{"formula": "tetragonal CuAlSnTe4", "sg": "I-4, tetragonal", "xc": "HSE06 hybrid DFT", "mean atomic volume [A^3/atom]": 31.8}
{"formula": "rhombohedral As4Se3", "sg": "R-3m, rhombohedral", "case": "at 4.5 GPa", "xc": "vdW-DF3-opt1", "mean atomic volume [A^3/atom]": 20.8}